Simulation summary

We ran DFT-HSE06 on weissbergite (TlSbS2) [P-1, #2] (remark: it relaxed far from the starting structure) and found that its calculated band gap is 2.08 eV. Experiment gives it a band gap of 1.42 eV (thermal gap, conductivity vs temperature).

We ran DD-r²SCANH with spin-orbit coupling on NaBa2Cu3S5 [C2/m, #12] (on the r2SCAN structure) and found that its calculated minimum direct energy gap is 2.29 eV.